Task: estimate the r²SCAN on r²SCAN+rVV10 geometries result for a C atom (in a molecule with no bond to the surface; bonded to 2 H and 2 C) of intact adsorbed EtCOOH on silanol-terminated SiO2 (α-cristobalite, (101) face) with 4.9 single ≡Si–OH sites per nm² (at a coverage of 0.61/nm²).
Answer: Bader charge of C (ground state) 0.01 e, Bader charge of C (with the core hole, counting its charge) -1.10 e and adsorbate's gain of Bader electrons with the core hole (which overstates the charge transfer) 0.07

Task: estimate the DFT-r2SCAN result for an interstitial W atom (W(i)) in 4H-silicon carbide in P63mc (4H structure, net charge 0).
Answer: Bader charge of C (mean over 3 atoms 2.2 Å from the defect's centre) -2.67 e, Bader charge of Si (mean over 3 atoms 2.2 Å from the defect's centre) 2.61 e, Bader charge of C (mean over 3 atoms 2.3 Å from the defect's centre) -2.55 e, Bader charge of Si (mean over 2 atoms 2.4 Å from the defect's centre) 2.60 e, Bader charge of Si (one atom 2.5 Å from the defect's centre) 2.62 e and Bader charge of Si (mean over 3 atoms 3.7 Å from the defect's centre) 2.73 e

Task: estimate the r²SCAN on r²SCAN+rVV10 geometries result for a C atom (bonded to O and 2 C) of intact adsorbed hexafluoroacetylacetone (enol) on hydroxylated monoclinic HfO2(-111) surface (2.3 terminal OH/nm², 2.3 bridging OH/nm²) (at a coverage of 0.76/nm²) (remark: at best metastable, as a reacted form is lower; a bond of the surface opens).
Answer: Bader charge of C (ground state) 0.61 e, Bader charge of C (with the core hole, counting its charge) -0.42 e and adsorbate's gain of Bader electrons with the core hole (which overstates the charge transfer) 0.21

Task: estimate the r²SCAN on r²SCAN+rVV10 geometries result for a C atom (bonded to H and 2 C) of intact adsorbed hexafluoroacetylacetone (enol) on Mo(110)-(2×1) with 0.5 ML of O in threefold hollow sites (at a coverage of 0.89/nm²) (remark: at best metastable, as a reacted form is lower).
Answer: Bader charge of C (ground state) 0.13 e, Bader charge of C (with the core hole, counting its charge) -1.22 e and adsorbate's gain of Bader electrons with the core hole (which overstates the charge transfer) 0.68

Task: estimate the r²SCAN on r²SCAN+rVV10 geometries result for a C atom (bonded to 3 H and C) of intact adsorbed HNEtMe on amorphous Al2O3 with 7.2 OH per nm² (coverage 0.90 per nm²) (remark: one small patch, and a learned potential made the glass; the surface is metastable, as it has a lower form).
Answer: Bader charge of C (ground state) 0.00 e, Bader charge of C (with the core hole, counting its charge) -1.10 e and adsorbate's gain of Bader electrons with the core hole (which overstates the charge transfer) 0.07

Task: estimate the r²SCAN on r²SCAN+rVV10 geometries result for a C atom (bonded to 3 H and Si; C-Si 1.86 Å; one of 4 alike) of intact adsorbed SiMe3(NHSiMe3) on Ru(0001)-(2×2) with 0.25 ML of O in hcp sites (at a coverage of 0.99/nm²).
Answer: Bader charge of C (ground state) -0.69 e and range of the initial-state C 1s shifts over the like atoms (highest less lowest) 0.25 eV

Task: estimate the r²SCAN on r²SCAN+rVV10 geometries result for a C atom (bonded to 3 H and C; one of 9 alike) of gaseous tris(tert-butoxo)bismuth (Bi(OtBu)3) (isolated gas-phase molecule).
Answer: Bader charge of C (ground state) 0.05 e, Bader charge of C (with the core hole, counting its charge) -1.11 e and range of the initial-state C 1s shifts over the like atoms (highest less lowest) 0.66 eV

Q: What does r²SCAN on r²SCAN+rVV10 geometries give for a C atom (bonded to H, O and C, and to Ti of the surface) of intact adsorbed benzaldehyde on bare TiN(100) (coverage 0.86 per nm²)?
A: The Bader charge of C (ground state) is 0.50 e, the Bader charge of C (with the core hole, counting its charge) is -0.61 e and the adsorbate's gain of Bader electrons with the core hole (which overstates the charge transfer) is 0.64.

Q: What does r²SCAN on r²SCAN+rVV10 geometries give for a C atom (in C8H24N4Zr; bonded to 3 H and N; one of 8 alike) of reacted Zr(NMe2)4 (split into C6H18ClN3Zr (with Cl from the slab, with no bond to the surface) and C2H6N (on Si)) on Cl–Si(100)(2×1) with one Si–Cl bond per dimer atom (at a coverage of 0.85/nm²) (remark: other products may be lower)?
A: The Bader charge of C (ground state) is 0.44 e, the Bader charge of C (with the core hole, counting its charge) is -0.75 e, the adsorbate's gain of Bader electrons with the core hole (which overstates the charge transfer) is 0.13 and the range of the initial-state C 1s shifts over the like atoms (highest less lowest) is 0.58 eV.

Task: estimate the r²SCAN on r²SCAN+rVV10 geometries result for a C atom (in C4F5; bonded to F and 2 C, and to Ir of the surface; one of 2 alike) of reacted hexafluorobutadiene (split into F (on Ir) and C4F5 (on Ir and O)) on Ir(111), with a quarter layer of O in fcc hollows (2×2) (coverage 0.98 per nm²) (remark: other products may be lower).
Answer: Bader charge of C (ground state) 0.55 e, Bader charge of C (with the core hole, counting its charge) -0.29 e, adsorbate's gain of Bader electrons with the core hole (which overstates the charge transfer) 0.96 and range of the initial-state C 1s shifts over the like atoms (highest less lowest) 0.11 eV

Q: What does r²SCAN on r²SCAN+rVV10 geometries give for a C atom (bonded to 3 H and C; one of 6 alike) of intact adsorbed SiH2(NHtBu)2 on bare CoSi2(111), ending in a Si-Co-Si trilayer (coverage 0.91 per nm²) (remark: at best metastable, as a reacted form is lower)?
A: The Bader charge of C (ground state) is 0.01 e, the Bader charge of C (with the core hole, counting its charge) is -1.14 e, the adsorbate's gain of Bader electrons with the core hole (which overstates the charge transfer) is 0.32 and the range of the initial-state C 1s shifts over the like atoms (highest less lowest) is 0.49 eV.

Task: estimate the r²SCAN on r²SCAN+rVV10 geometries result for a C atom (in C6H13S; bonded to 2 H, C and S) of reacted HexSH (split into C6H13S (on Zr) and H (on O)) on hydroxylated monoclinic ZrO2(-111), with 4.5 bridging OH per nm² (coverage 0.75 per nm²) (remark: other products may be lower).
Answer: Bader charge of C (ground state) -0.04 e, Bader charge of C (with the core hole, counting its charge) -1.06 e and adsorbate's gain of Bader electrons with the core hole (which overstates the charge transfer) 0.19